| formula | space group | system | lab value | functional | remark | result |
|---|---|---|---|---|---|---|
| monoclinic WSnO5 | Pm, no. 6 | - | - | DFT-r2SCAN | doubtful | harmonic average of the effective mass of holes over crystal directions 2.534 m_0 |
| SnIn | C2/m | (010) surface, 11.8 Å film | bulk SnIn (phase not stated): band gap = 0 eV (a metal, no gap) | DFT-PBEsol | - | computed bandgap 0.00 eV |
| rhombohedral Ga2AsBi | R3m, no. 160 | - | - | DFT (LDA) | - | mean density of states in a window of roughly ±0.4 eV centred on EF 0.126 states/eV per atom |
| rhombohedral Nb2CN | R-3m, no. 166 | - | - | DFT-PBEsol | - | mean density of states in a window of roughly ±0.4 eV centred on EF 0.328 states/eV per atom |
| monoclinic Al4GaInN6 | Cm, no. 8 | neutral native Ga interstitial, 24-site supercell | - | DFT (LDA) | - | M_tot per cell 0.996 μ_B; largest atomic spin magnetic moment 0.321 μ_B |
| tetragonal Al2AsPO8 | I-4, no. 82 | Hg-for-Al substitution, 1 out of 4 | - | DFT-PBEsol | - | computed widest gap in the density of states around EF 2.903 eV; computed energy separation between the highest filled and lowest empty states 0.345 eV |
| Ge2SSe | P21/m | - | - | rev-vdW-DF2 | - | average volume per atom 22.2 Å3/atom |
| δ-MoN | P63mc | Cl substituting for N (site 2 of 2), 1 in 16 | - | DFT-PBE | - | unit cell dimension a 5.790 Å; c-axis lattice parameter 5.744 Å; ⟨d⟩ from the doped site to its 6 NNs 2.412 Å; change in cell volume per atom 2.974 % |
| Mo2Se3Te | Pmc21 | sheet, 2 layers | - | HSE06@PBE | doubtful | EA 3.28 eV |
| Cd4HgTe5 | Imm2 | (100) surface, 9.4 Å film | - | Stillinger-Weber (force field) | - | E_surf 0.56 J/m2 |
| Sn2AsBr | Pmn21 | sheet, 2 layers | - | rev-vdW-DF2 | - | computed bandgap 0.46 eV |
| tetragonal MoGeSi | I4mm, no. 107 | Ga-for-Si substitution, 1 out of 9 | - | DFT-PBEsol | doubtful | mean density of states in a window of roughly ±0.4 eV centred on EF 0.207 states/eV per atom |